{"compound": "neutral F atom interacting with a neutral Ta atom in vacuum", "system": "head-on impact, CM-frame energies, lowest electronic state obtained", "method": "scalar-relativistic r²SCAN", "remark": "not checked against measurements; lacks spin-orbit coupling, which matters here", "distance of closest approach (at 1 eV) [Å]": 1.375, "distance of closest approach (at 3 eV) [Å]": 1.338, "distance of closest approach (at 10 eV) [Å]": 1.246, "distance of closest approach (at 30 eV) [Å]": 1.099, "distance of closest approach (at 100 eV) [Å]": 0.888}
{"compound": "neutral Ba atom interacting with a neutral Hf atom in vacuum", "system": "head-on impact, CM-frame energies, lowest electronic state obtained", "method": "scalar-relativistic CCSD(T)", "remark": "not checked against measurements; lacks spin-orbit coupling, which matters here", "distance of closest approach (at 1 eV) [Å]": 2.343, "distance of closest approach (at 3 eV) [Å]": 2.141, "distance of closest approach (at 10 eV) [Å]": 1.875, "distance of closest approach (at 30 eV) [Å]": 1.593, "distance of closest approach (at 100 eV) [Å]": 1.281, "distance of closest approach (at 300 eV) [Å]": 1.010}
{"compound": "neutral Ru atom interacting with a neutral Cs atom in vacuum", "system": "head-on impact, CM-frame energies, lowest electronic state obtained", "method": "scalar-relativistic PBE0", "remark": "not checked against measurements", "distance of closest approach (at 1000 eV) [Å]": 0.718, "distance of closest approach (at 3000 eV) [Å]": 0.518}
{"compound": "neutral Ca atom interacting with a neutral Re atom in vacuum", "system": "head-on impact, CM-frame energies, lowest electronic state obtained", "method": "scalar-relativistic LDA", "remark": "not checked against measurements", "distance of closest approach (at 300 eV) [Å]": 0.840, "distance of closest approach (at 1000 eV) [Å]": 0.614, "distance of closest approach (at 3000 eV) [Å]": 0.4368}
{"compound": "neutral Mg atom interacting with a neutral Se atom in vacuum", "system": "head-on impact, CM-frame energies, lowest electronic state obtained", "method": "scalar-relativistic PBE0", "remark": "not checked against measurements", "distance of closest approach (at 1 eV) [Å]": 1.771, "distance of closest approach (at 3 eV) [Å]": 1.672, "distance of closest approach (at 10 eV) [Å]": 1.473, "distance of closest approach (at 30 eV) [Å]": 1.209, "distance of closest approach (at 100 eV) [Å]": 0.910, "distance of closest approach (at 300 eV) [Å]": 0.689}
{"compound": "neutral Kr atom interacting with a neutral Re atom in vacuum", "system": "head-on impact, CM-frame energies, lowest electronic state obtained", "method": "scalar-relativistic r²SCAN", "remark": "not checked against measurements", "distance of closest approach (at 300 eV) [Å]": 0.936, "distance of closest approach (at 1000 eV) [Å]": 0.689, "distance of closest approach (at 3000 eV) [Å]": 0.509}
{"compound": "neutral V atom interacting with a neutral Ge atom in vacuum", "system": "head-on impact, CM-frame energies, lowest electronic state obtained", "method": "scalar-relativistic MP2", "remark": "not checked against measurements; less sure, as one determinant describes the pair poorly", "distance of closest approach (at 30 eV) [Å]": 1.257}
{"compound": "an isolated pair of neutral H and Lu atoms", "system": "lowest electronic state found, head-on collision, by centre-of-mass energy", "method": "scalar-relativistic PBE0", "remark": "not checked against measurements", "distance of closest approach (at 1000 eV) [Å]": 0.2205, "distance of closest approach (at 3000 eV) [Å]": 0.1266}